First-principles data

compound & space group & theory & maximum sphere-projected spin moment [μ_B] \\
\hline
V9S8 & P1 & r2SCAN & 1.76 \\